Task: estimate the MACE-MPA-0 (machine-learned potential) result for Hf$_2$AgAuCu$_8$ in P$\bar{4}$m2.
Answer: energy of mixing from HfAuCu4 and HfAgCu4 in the F-43m structure -1.392 meV/atom